| Formula | Case | Functional | Length of the new Y-F bond in the product [Å] |
|---|---|---|---|
| hydroxylated bixbyite Y2O3(111), with 3.1 bridging OH per nm² | etch step *Y + *OH + HF(g) + HF(g) → *Y-F + HF(g) + H2O(g) (HF turning OH into H2O, with a second HF as the proton's relay), 1.94 nm^2 surface supercell | r2SCAN+rVV10 | 2.35 |